Simulation summary

Compound  Symmetry  Case  Method  Remark  Result
Mn₄Pt₄Ni₅  I4/m, no. 87  -  DFT (r2SCAN)  not the ground state  density of states N(E) averaged over approximately E_F ± 0.4 eV 0.626 states/eV per atom; spin polarisation of the electronic states near the Fermi level -27.05 %; largest local magnetic moment (spin contribution) 3.841 Bohr magnetons
Cs2MgPb  Cmcm  neutral Cs vacancy, 32-atom cell, from the pure elements  r²SCAN+rVV10  -  E_form 1.37 eV
Hf3Zn2  P4/mmm  (110) surface, 6.8 Å film  r²SCAN+SOC  doubtful: it includes the strain energy of another functional's geometry  γ_surf 1.89 J/m2
HfPt₄S₂Se₈  P3̄m1, no. 164  neutral Li interstitial (Liᵢ), 45-atom simulation cell  rVV10  -  density of states N(E) averaged over approximately E_F ± 0.4 eV 0.300 states/eV per atom
Al5P4As  Cm  neutral P-on-As antisite, 50-atom cell, from the pure elements  PET-OMat-S (machine-learned potential)  -  E_form -0.31 eV
hexagonal bismuth(III) phosphate  P3₁21, no. 152  As atom occupying a P lattice site (AsP), substitution level 1/6  r²SCAN+D3(BJ)  -  substitution energy E_sub 4.11 eV
bcc gold(3 1 1) surface  -  slab thickness = 9.3 Å  r²SCAN+SOC  doubtful  density of states N(E) averaged over approximately E_F ± 0.2 eV 0.281 states/eV per atom
Ti₃AlCN MAX phase  P3̄m1, no. 164  -  DFT (r2SCAN)  -  density of states N(E) averaged over approximately E_F ± 0.4 eV 0.400 states/eV per atom